According to r²SCAN on HSE06 geometries, the Cu–Al complex ($\mathrm{Cu_{Zn}}$–$\mathrm{Al_{Zn}}$) in zinc oxide ZnO (charge +1, spin 1/2, about Cs symmetry, nucleus: Cu with 4 O at 1.92 to 2.18 Å, part of the defect and with the most spin) (remark: not checked against measurements) has a copper-63 quadrupolar coupling constant of 102 MHz.